DFT results

Suzuki-type Li6MgCl8 | r2SCAN+rVV10 | G-modulus: 22 GPa | Young's modulus (Y): 54 GPa
manganotapiolite (MnTa2O6) | r2SCAN+U+rVV10 | G-modulus: 88 GPa | Young's modulus (Y): 231 GPa